First-principles data

silicon vacancy near the interface of SiO2 with the (001) surface of relaxed Si0.25Ge0.75, d_int = 2.4 Å in Si0.25Ge0.75 (interface #1), 1NN shell: 2 Ge, 2 Si
functional: HSE06
remark: one site in one model; includes a wider rearrangement of the stack; not converged with the cell's size; this method missed its lab check
vertical level above valence band of Si0.25Ge0.75 (charge -1 to -2): 0.88 eV
relaxation energy after the vertical transition (charge -1 to -2): 0.36 eV
vertical level above valence band of Si0.25Ge0.75 (charge -2 to -1): 0.27 eV
relaxation energy after the vertical transition (charge -2 to -1): 0.25 eV
mass-weighted displacement ΔQ between the charge states (-1/-2): 4.0 amu^½ Å